According to r2SCAN, ScTiCu4GaAl (P4/mmm) has a Sc 3d PDOS at EF (states/eV/Sc atom) of 0.44, a Ti 3d PDOS at EF (states/eV/Ti atom) of 0.65, a Cu 3d PDOS at EF (states/eV/Cu atom) of 0.063, a Ga 4s PDOS at EF (states/eV/Ga atom) of 0.013, a Ga 4p PDOS at EF (states/eV/Ga atom) of 0.16 and an Al 3p PDOS at EF (states/eV/Al atom) of 0.18.
According to r2SCAN, Co2Al2Si (P-3m1) has a Co 3d PDOS at EF (states/eV/Co atom) of 1.02, an Al 3p PDOS at EF (states/eV/Al atom) of 0.23 and a Si 3p PDOS at EF (states/eV/Si atom) of 0.19.
According to r2SCAN, Cu2PdSi (Cmcm) has a Cu 3d PDOS at EF (states/eV/Cu atom) of 0.090, a Pd 4d PDOS at EF (states/eV/Pd atom) of 0.18 and a Si 3p PDOS at EF (states/eV/Si atom) of 0.34.
According to r2SCAN, NiPtCuIn (F-43m) has a Ni 3d PDOS at EF (states/eV/Ni atom) of 0.71, a Pt 5d PDOS at EF (states/eV/Pt atom) of 0.35, a Cu 3d PDOS at EF (states/eV/Cu atom) of 0.10, an In 5s PDOS at EF (states/eV/In atom) of 0.069 and an In 5p PDOS at EF (states/eV/In atom) of 0.32.